DFT results

platinum ditelluride (PtTe2) (space group P-3m1, #164), Cd incorporated on the Pt sublattice, 1 out of 9
functional: DFT (PBEsol)
density of states N(E) averaged over approximately E_F ± 0.4 eV: 0.431 states/eV per atom

WHfMn2O8 (space group Cmmm, #65)
functional: HSE06 hybrid DFT
remark: not the ground state
magnetization M: 0.67 Bohr magnetons per atom